DFT results

the gas-phase reaction Ru(C2H5)Cp(CO)2 → Ru(C2H5)Cp(CO) + CO was studied in ωB97M(2)//PBE0-D3(BJ) (remark: the same calculation in ωB97M-V missed its lab check), where its reaction enthalpy at 298 K equals 143.9 kJ/mol.
Within ωB97M(2)//PBE0-D3(BJ), the gas-phase reaction WHBr5 → WBr4 + HBr (remark: not checked against measurements) is found to have a reaction enthalpy at 298 K of -6.8 kJ/mol.
Within ωB97M-V//ωB97X-D3(BJ), the gas-phase ligand-exchange reaction YCl3 + Si2H6 → YHCl2 + SiH3SiH2Cl (remark: not checked against measurements) is found to have a reaction enthalpy at 298 K of 142.3 kJ/mol, a Gibbs energy of reaction at 100 °C and 1 bar of 131.4 kJ/mol, a Gibbs energy of reaction at 200 °C and 1 bar of 128.2 kJ/mol, a Gibbs energy of reaction at 300 °C and 1 bar of 124.8 kJ/mol and a Gibbs energy of reaction at 400 °C and 1 bar of 121.3 kJ/mol.
Within CCSD(T)//ωB97X-D3(BJ), the gas-phase oxidative addition IrCl(CO)3 + Si2H6 → Ir(SiH3)2Cl(CO)3 (remark: the same calculation in ωB97M-V missed its lab check on transition metals' reaction enthalpies) is found to have a reaction enthalpy at 298 K of -98.1 kJ/mol.